Computed values

Task: estimate the r2SCAN-D4//PBE0-D3(BJ) result for the gas-phase reaction TeH(CF3) → Te + CHF3 (remark: not checked against measurements; spin-orbit coupling is treated only roughly).
Answer: heat of reaction at 298 K (ΔH, negative if exothermic) 53.8 kJ mol⁻¹

Task: estimate the scalar-relativistic Hartree-Fock result for the Li + Ba system (two neutral atoms in free space) (lowest state found, referenced to the free atoms) (remark: not checked against measurements).
Answer: E_int at R = 0.8 Å 102.5 eV, E_int at R = 0.9 Å 70.16 eV, E_int at R = 1 Å 49.61 eV, E_int at R = 1.1 Å 35.67 eV, E_int at R = 1.2 Å 25.77 eV and E_int at R = 1.3 Å 18.63 eV